DFT results

According to GGA-PBEsol, perovskite BaTiO3 with 1 Na for Ba and 1 Nb for Ti in 8 formula units (one quasi-random cell, stress-free) (remark: not checked against measurements) has an energy relative to 0.875 perovskite BaTiO3 + 0.125 perovskite NaNbO3 of 29.4 meV per formula unit.